Ag substituting for Cu at the Σ5 (310)[001] symmetric tilt grain boundary in θ-CuAl2, 1.1 solute atoms per nm²
functional: r2SCAN
remark: not checked against measurements; may include another fault beside the boundary
segregation energy at the most favourable site relative to the corresponding bulk CuAl₂ site, negative if bound: -0.09 eV